Computed values

1. GdSb (Fm-3m): r2SCAN meta-GGA magnetization M 0.0 Bohr magnetons per atom
2. Pu2C3-type La2C3: r²SCAN+rVV10 magnetization M 0.0 Bohr magnetons per atom
3. orthorhombic BeMn2O4 (Pnma): HSE06 hybrid DFT magnetization M 0.6 Bohr magnetons per atom
4. orthorhombic TiFeH4 (Cmcm): r2SCAN meta-GGA magnetization M 0.3 Bohr magnetons per atom
5. CoO2 (P-3m1): GGA-PBE magnetization M 0.0 Bohr magnetons per atom
6. tetragonal EuTcH8 (I4mm): HSE06 hybrid DFT magnetization M 0.6 Bohr magnetons per atom
7. monoclinic Cs4Sb2S5 (C2): r2SCAN meta-GGA magnetization M 0.0 Bohr magnetons per atom
8. rhombohedral Sb2Po2Te (R-3m): r²SCAN+D4 magnetization M 0.0 Bohr magnetons per atom
9. trigonal CuScP2Se6 (P31c): r2SCAN meta-GGA magnetization M 0.0 Bohr magnetons per atom
10. orthorhombic MoOsH (Pmma): r2SCAN meta-GGA magnetization M 0.0 Bohr magnetons per atom
11. Sn3Br2Cl4 (Amm2): optB86b-vdW magnetization M 0.0 Bohr magnetons per atom
12. tetragonal ReIr (P4/mmm): r2SCAN meta-GGA magnetization M 0.0 Bohr magnetons per atom